Simulation summary

We ran transition-state theory on rev-vdW-DF2//r²SCAN+rVV10 on the reaction O-WF5* + H2Se → O-WF4(SeH)* + HF (co-reactant's ligand exchange; following O-H* + WF6 → O-WF5* + HF; the grafted W is bonded to one O of the surface) on α-cristobalite SiO2(101) at a hydroxyl coverage of 4.9 nm⁻² (one OH per silanol Si) (1.63 nm² supercell) (remark: r2SCAN+rVV10 missed its lab check on barriers; a higher saddle may lie on the way; the products lie above the transition state) and found that its log10 of the rate of crossing the barrier in s⁻¹ (from the gas at 1 Torr, per free site, 100 °C) is -7.8, its log10 of the rate of crossing the barrier in s⁻¹ (from the gas at 1 Torr, per free site, 200 °C) is -6.2, its log10 of the rate of crossing the barrier in s⁻¹ (from the gas at 1 Torr, per free site, 300 °C) is -5.1, its log10 of the rate of crossing the barrier in s⁻¹ (from the gas at 1 Torr, per free site, 400 °C) is -4.4, its log10 of the rate constant of crossing the barrier in s⁻¹ (from the adsorbed state, 100 °C) is -2.4 and its log10 of the rate constant of crossing the barrier in s⁻¹ (from the adsorbed state, 200 °C) is 0.0.